Calculated properties

CH3C(O)CC(CH3)O/RhAl(110) with mixed Al/Rh termination by RPBE//rev-vdW-DF2 (remark: the same calculation in rev-vdW-DF2 missed its lab check) => formation energy (against CH4(g), H2O(g) and H2(g)) 6.39 eV
interstitial oxygen in low-density amorphous InGaZnO4 (4.75 g/cm³), at a site where it rests at charge 0 as a peroxide ion, with O bonded to Zn at 1.96 Å, Ga at 2.13 Å, and O bonded to Zn at 2.02 Å, In at 2.16 Å, Fermi level at the conduction band minimum, against ½O2 by HSE06 (relaxed in HSE06) (remark: a learned potential made the glass; not checked against measurements, and a related check on crystals missed; one site in one model) => formation energy (charge 0) 0.87 eV, formation energy (charge -1) -0.21 eV, formation energy (charge -2) -1.07 eV
adsorbed C atom on Mo(110) by r²SCAN+rVV10//rev-vdW-DF2 (remark: the same calculation in rev-vdW-DF2 missed its lab check) => formation energy (against CH4(g) and H2(g)) 0.94 eV
AlH3Cl/IrAl(110) with mixed Al/Ir termination by r²SCAN+rVV10//rev-vdW-DF2 (remark: the same calculation in rev-vdW-DF2 missed its lab check; a bond is so stretched that an adsorbate may be little more than its pieces) => formation energy (against Al(s), HCl(g) and H2(g)) -4.26 eV
NCCN on Ir(211) by r²SCAN+rVV10//rev-vdW-DF2 (remark: the same calculation in rev-vdW-DF2 missed its lab check) => formation energy (against NH3(g), CH4(g) and H2(g)) 5.07 eV
Cp adsorbed on Rh(111) precovered with 9.9 O per nm², 1.01 nm² cell by optB88-vdW//rev-vdW-DF2 (remark: the same calculation in rev-vdW-DF2 missed its lab check on clean surfaces; the search may have missed a lower arrangement of the layer) => formation energy (against CH4(g) and H2(g)) 5.00 eV, change in adsorption energy from the clean surface (positive if weaker) 1.31 eV
vacant O site near the interface of SiO2 on the (001) surface of Si0.75Ge0.25 strained to Si, 1.8 Å into the amorphous SiO2 from interface 1, at a site bonded to 2 Si, Fermi level at the VBM of Si0.75Ge0.25, against O2 molecules by HSE (remark: one site in one model; not checked against measurements) => formation energy (charge 0) 5.16 eV
Ti(N(CH3)2)2 adsorbed on Al-terminated γ-TiAl(110) by optB88-vdW//rev-vdW-DF2 (remark: the same calculation in rev-vdW-DF2 missed its lab check) => formation energy (against Ti(s), CH4(g), NH3(g) and H2(g)) 0.92 eV
CCHC(C)CO on Ru(10-11) by rev-vdW-DF2 (remark: this method missed its lab check) => formation energy (against CH4(g), H2O(g) and H2(g)) 5.32 eV
one H atom captured in an O vacancy in a-InSnZnO_x (In:Sn:Zn = 3:1:2), mean over sites, Fermi level at the conduction band minimum, against ½O2 and ½H2 by HSE06 (relaxed in HSE06) (remark: a learned potential made the glass; not checked against measurements) => formation energy (charge +1) 2.63 eV
Al(C2H5)Cl adsorbed on Al-terminated θ-CuAl2(001) by RPBE//rev-vdW-DF2 (remark: the same calculation in rev-vdW-DF2 missed its lab check) => formation energy (against Al(s), CH4(g), HCl(g) and H2(g)) 0.01 eV
vacant N site close to the coherent, pseudomorphic Al0.25Ga0.75N/GaN(0001) interface, 1.6 Å into the GaN from interface 1, the Ga face, (0001), of GaN against Al0.25Ga0.75N, at a site bonded to 4 Ga, Fermi level at the VBM of GaN, against N2 molecules by HISS (remark: one site in one model; not checked against measurements) => formation energy (charge +3) -0.68 eV, formation energy (charge +2) 0.23 eV, formation energy (charge +1) 1.09 eV, formation energy (charge 0) 4.68 eV, formation energy (charge -1) 8.34 eV
NiAl(110) slab, Al/Ni-terminated, with adsorbed atomic B by rev-vdW-DF2 (remark: this method missed its lab check) => formation energy (against BH3(g) and H2(g)) -0.37 eV
F on O's site in amorphous In-Ga-Zn oxide (In:Ga:Zn = 4:1:1), at an O site originally bonded to Zn at 1.96 Å, In at 2.09 Å, In at 2.14 Å, In at 2.20 Å, Fermi level at the conduction band minimum, against ½F2 and ½O2 by DD-PBE0 (remark: a learned potential made the glass; not checked against measurements; one site in one model) => formation energy (charge +1) -0.94 eV, formation energy (charge -1) 1.35 eV
PtCl adsorbed at the (011) face of PtSi with Si termination (axis convention b < a < c) by optB88-vdW//rev-vdW-DF2 (remark: the same calculation in rev-vdW-DF2 missed its lab check) => formation energy (against Pt(s), HCl(g) and H2(g)) -0.73 eV
CH2N* on Si-terminated TiSi2(021) (C49 phase, cell with a < c < b) by optB88-vdW//rev-vdW-DF2 (remark: the same calculation in rev-vdW-DF2 missed its lab check) => formation energy (against CH4(g), NH3(g) and H2(g)) 0.59 eV
CoCl/Si-terminated CoSi2(111) with an Cl precoverage of 8.1 nm⁻², 1.12 nm² cell by optB88-vdW//rev-vdW-DF2 (remark: the same calculation in rev-vdW-DF2 missed its lab check on clean surfaces; the layer rearranges into a higher form than its reference, and a lower one may exist) => formation energy (against Co(s), HCl(g) and H2(g)) 1.25 eV, change in adsorption energy from the clean surface (positive if weaker) 2.43 eV
Al(CH3)/CoAl(110) with mixed Al/Co termination by RPBE//rev-vdW-DF2 (remark: the same calculation in rev-vdW-DF2 missed its lab check) => formation energy (against Al(s), CH4(g) and H2(g)) -0.63 eV
CCCH2CH(O)CC on W(110) by optB88-vdW//rev-vdW-DF2 (remark: the same calculation in rev-vdW-DF2 missed its lab check) => formation energy (against CH4(g), H2O(g) and H2(g)) 3.92 eV
atomic Co adsorbed on Co/Si-terminated CoSi(100) precovered with 6.8 SiCl per nm², 1.17 nm² cell by optB88-vdW//rev-vdW-DF2 (remark: the same calculation in rev-vdW-DF2 missed its lab check on clean surfaces; the layer has a lower arrangement that the search missed) => formation energy (against Co(s)) -0.48 eV, change in adsorption energy from the clean surface (positive if weaker) -1.56 eV
interstitial O in amorphous In-Zn oxide (In:Zn = 2:1), at a site where it rests at charge 0 as a peroxide ion, with O bonded to Zn at 2.02 Å, In at 2.31 Å, and O bonded to In at 2.12 Å, Zn at 2.15 Å, Zn at 2.16 Å, Fermi level at the conduction band minimum, against ½O2 by HISS (remark: a learned potential made the glass; not checked against measurements, and a related check on crystals missed; a single hole may be bound too weakly; one site in one model; a lower form of another sort isn't counted) => formation energy (charge -1) 0.48 eV
SiHBr on (110)-oriented tetragonal MoSi2 with a mixed Mo/Si terminating layer by r²SCAN+rVV10//rev-vdW-DF2 (remark: the same calculation in rev-vdW-DF2 missed its lab check; some starts fell apart, so it may be short-lived) => formation energy (against SiH4(g), HBr(g) and H2(g)) -2.03 eV
CH2CHCH2 adsorbed on Si-terminated MnP-type RhSi(011) (axes b < a < c) by optB88-vdW//rev-vdW-DF2 (remark: the same calculation in rev-vdW-DF2 missed its lab check) => formation energy (against CH4(g) and H2(g)) 2.11 eV
SiN(CH3)2(ads) on TiSi(210) (Si-term., b < c < a) by rev-vdW-DF2 (remark: this method missed its lab check) => formation energy (against CH4(g), NH3(g), SiH4(g) and H2(g)) 0.70 eV